TaWOs4Al2 (space group P4/mmm), (101) surface by r²SCAN => surface formation energy 3.01 J/m2
CuFeGaRhO₅ (space group P3m1, #156) by r2SCAN+U+rVV10 => E_form -1.39 eV atom⁻¹
ErCrCoSi₂ (space group P4/nmm, #129) by r²SCAN (remark: 4f moments left out) => largest local moment 3.00 Bohr magnetons, μ_0M_s 0.00 T, unsigned degree of spin polarisation at E_F 0.00 %, ferromagnetic stabilization energy relative to the lowest competing magnetic order -256 meV per magnetic atom
KCd₂MnO₄(OH)₄ (space group P1̄, #2) by r²SCAN => mean atomic volume 12.9 Å³ per atom
Y₂ZrSnO₆ (space group C2, #5) by r²SCAN => magnetization M 0.00 Bohr magnetons per atom
Zn₃(AsO₄)₂ (space group Cmce, #64) by r2SCAN+rVV10 => volumetric mass density 5.62 g/cm3, cohesive energy 4.18 eV atom⁻¹ [expt.: Zn3(AsO4)2 (phase not stated): density = 4.913 g/cm³ (288 K)]
Na₇AgPd₄Te₇Se (space group Cm, #8) by r2SCAN+rVV10 => E_form -0.71 eV atom⁻¹
Nb₂O₂BrF₅ (space group P1̄, #2) by rev-vdW-DF2 => exfoliation energy (E_exf) 11.6 meV/Å², electron affinity (E_vac − E_CBM) of a single layer in vacuum 6.75 eV
Pt₂TiGe (space group Pnma, #62) by r²SCAN => E_form -0.69 eV atom⁻¹
GeS₂ (space group Cc, #9) by r2SCAN+rVV10 => volumetric mass density 3.01 g/cm3, cohesive energy 3.60 eV atom⁻¹ [expt.: GeS2 (phase not stated): density = 3.01 g/cm³, cohesive energy = 3.63 eV per atom (heats of formation)]
rock-salt SrSe (space group Fm-3m) by r²SCAN => magnetization M 0.00 Bohr magnetons per atom
K₂Fe₈O₁₃ (space group R3̄m, #166) by r2SCAN+U => calculated bandgap 0.00 eV
PdPt7 (space group Fm-3m) by r²SCAN => E_form -0.02 eV atom⁻¹
ZrTi₂Si (space group I4/mmm, #139) by r²SCAN => largest local moment 0.70 Bohr magnetons, μ_0M_s 0.00 T, unsigned degree of spin polarisation at E_F 0.00 %, ferromagnetic stabilization energy relative to the lowest competing magnetic order -12 meV per magnetic atom
Ba₂CeTaO₅N (space group I4mm, #107) by HSE06 => E_form -2.82 eV atom⁻¹
MnFeAl₂Rh₄O₁₂ (space group P6̄m2, #187) by r2SCAN+U => magnetization M 0.00 Bohr magnetons per atom
CuNi3O4 (space group I4/mmm), (001) surface by r²SCAN => surface formation energy 0.87 J/m2
MnCo2Ga4 (space group Cmmm) by r²SCAN => stabilisation energy of spiral magnetic order with respect to the lowest-energy collinear order 0.0 meV per magnetic atom, spin-spiral rotation angle per unit length 0 ° per nm, canting angle from collinear alignment of the spin spiral's closest spins that rotate relative to each other 0.00 °, portion of the energy cost of twisting the magnetic order offset by frustrated couplings 25 %
TiNbSe₃ (space group P6₃22, #182) by vdW-DF3-opt2 => E_form -1.08 eV atom⁻¹
L12 Ni₃Ge, double counting: fixed, bands: r2scan, kelvin: 600 by r2SCAN+DMFT at 600 K with a fixed double counting, paramagnetic => energy gap from paramagnetic DMFT 0.0 eV, largest screened local moment along one axis from paramagnetic DMFT 0.08 Bohr magnetons, maximum root-mean-square z component of the instantaneous local moment in DMFT 0.99 Bohr magnetons
Ba3Zn3Bi4 (space group P21/m) by r²SCAN => volumetric mass density 6.91 g/cm3, formation energy with respect to competing phases 43 meV atom⁻¹, cohesive energy 2.65 eV atom⁻¹, DOS at E_F 0.06 per eV per atom
MnAl₃N₄ (space group P4̄m2, #115) by r²SCAN => magnetization M 0.00 Bohr magnetons per atom
Pt₃RhO₅ (space group P2/m, #10) by r2SCAN+rVV10 => magnetization M 0.03 Bohr magnetons per atom
In₂Mo₃N₆ (space group P6₃/mcm, #193) by r²SCAN => mean atomic volume 11.4 Å³ per atom